Computed values

formula	space group	system	theory	remark	result
clean β-Mo2N(001) slab	-	ordered monolayer of the thiol C12H26S (R-SH → RS* + ½ H2, R = dodecyl), 3.69 × 10¹⁴ molecules/cm², 2 per cell	BEEF-vdW on rev-vdW-DF2 geometries	this kind of calculation missed its lab check; r2SCAN+rVV10's magnetism here may be an artefact; such changes were mostly too negative	work function shift ΔΦ on coating -0.70 eV
W	Im-3m	Rh migration by the vacancy mechanism, on W's site, paired with a vacancy of W	r²SCAN	not checked against measurements	migration barrier in all three dimensions 1.85 eV; E_saddle,max (solute hops) − E_min (solute–vacancy pair) 1.21 eV; binding energy of the solute–vacancy pair (positive values mean binding) 0.64 eV
tungsten semicarbide	P-31m	Au(C), most favorable crystallographically distinct site	RPBE on r²SCAN geometries	not checked against measurements	defect formation energy of dissolved Au, carbon chemical potential from diamond, Au from its bulk 5.99 eV
the reaction CH3NH* → CH3* + NH* on Pt(111)	-	-	optB88-vdW//rev-vdW-DF2	the same calculation in rev-vdW-DF2 missed its lab check	activation barrier relative to the adsorbed reactant 1.82 eV
alpha-quartz silicon dioxide	P3_221	S(O)-H(i) complex, charge 0, spin 1/2, about C1 symmetry, nucleus: H with 1 S at 2.21 Å, 3 O at 2.40 to 2.48 Å and 1 Si at 2.53 Å, part of the defect and with the most spin	r²SCAN on HSE06 geometries	this charge is never the stable one	A_iso(¹H) 1294 MHz; electron–nuclear dipolar coupling A_dip of ¹H (A∥ = A_iso + 2A_dip) -3.77 MHz; atomic spin population (Voronoi partitioning) 0.709 electrons
a free-standing (011) film of 8 cation layers cut from polar orthorhombic (Pca21) HfO2	-	polar axis c, with 1 HF taken up on each face per 37 Å² cell	r²SCAN on r²SCAN+rVV10 geometries	not checked against measurements; includes the effect of the field from its faces' net charge; the bare film is only metastable; it may have no barrier to the lower form; only metastable	E_ads per HF on the clean slab (negative if exothermic) -2.613 eV
amorphous In-Ga-Zn-O (In:Ga:Zn = 2:3:1)	-	O atom (bonded to 1 In and 2 Ga; 2.72 Å from the defect) at an O vacancy holding two H (charge +2; as one H on metal and a hydroxyl; the missing O was bonded to 2 In and 2 Ga; nearest metals Ga at 1.9 Å, Ga at 2.4 Å, In at 2.5 Å, In at 3.0 Å and In at 3.4 Å)	LAK on r²SCAN geometries	such values missed their lab check; a learned potential made the glass	nuclear quadrupole coupling constant C_Q of ¹⁷O 4.61 MHz
Ge atom dissolved interstitially in amorphous Ta40W35Si25	-	geometry-optimized from the largest cavities, site average	RPBE on r²SCAN geometries	not checked against measurements; a learned potential made the glass; an estimate, as the glass settled further at some sites; the glass settled further at some sites	solution energy relative to bulk Ge 0.83 eV
interstitial Cl in amorphous In-Ga oxide (In:Ga = 1:1)	-	mean over sites	r²SCAN + transition-state theory	a learned potential made the glass; not checked against measurements; a lower hop is often missed; one hop doesn't show how mobile it is	log10(rate/s⁻¹) of the lowest-barrier Cl hop to a new site, q = -1, T = 100 °C -5.0; log10(rate/s⁻¹) of the lowest-barrier Cl hop to a new site, q = -1, T = 250 °C 0.2; log10(rate/s⁻¹) of the lowest-barrier Cl hop to a new site, q = -1, T = 400 °C 3.1
subsurface interstitial Cl under the Si/Ti-terminated C54-TiSi2(131) surface	-	axes a < b < c, 1.4 Cl atoms/nm², most stable site 2.15 to 4.3 Å deep	RPBE on rescaled rev-vdW-DF2 geometries	the same calculation in rev-vdW-DF2 missed its lab check on pure metals; a host atom moved far off its site; metastable, as a structure with a displaced host atom lies over 1 eV lower	E_abs of Cl (gas ref. HCl − 0.5 H2, exothermic negative) 4.97 eV; energy with respect to surface-adsorbed Cl 6.63 eV
H_i near the interfaces of the Hf0.5Zr0.5O2/SiO2/Si(001) stack	-	0.3 Å into the amorphous SiO2 from interface 4, the lower (001) face of Si against SiO2, bonded to 1 O at charge +1, bonded to 1 Si at charge -1, Fermi level at the VBM of Si, against H2 molecules	HISS	one site in one model; its depth differs with its charge; not checked against measurements	E_form(q = +1) 0.16 eV
gaseous Sn(OMe)4	-	name: tetramethoxotin	binary-encounter-Bethe (BEB) theory on G0W0 levels//ωB97X-D3(BJ)	not checked against measurements	electron collisional ionisation rate coefficient in a Maxwellian plasma with kT_e = 2 eV 3.7e-16 m³/s; electron collisional ionisation rate coefficient in a Maxwellian plasma with kT_e = 3 eV 3.4e-15 m³/s; electron collisional ionisation rate coefficient in a Maxwellian plasma with kT_e = 5 eV 2.5e-14 m³/s; electron collisional ionisation rate coefficient in a Maxwellian plasma with kT_e = 10 eV 1.4e-13 m³/s